| Crystal | Symmetry | System | Functional | Remark | Result | lab value |
|---|---|---|---|---|---|---|
| zinc-blende ZnS | F-43m | +1.5% [111] uniaxial strain | HSE06@PBE | - | calculated minimum direct energy gap 3.314 eV | unstrained ZnS (β, F-43m): band gap 3.6 eV (0 K) |
| In2GaP3 | Imm2 | - | LDA | - | calculated minimum direct energy gap 0.699 eV | - |
| K2PbSnO3 | C2 | (001) plane strained biaxially by -1% | LAK | doubtful: it includes the strain energy of another functional's geometry | E_strain 2.861 meV per atom | - |
| VSnTe4 | P3m1 | ferromagnetic | HSE06 | - | largest atomic spin magnetic moment 2.151 μB | - |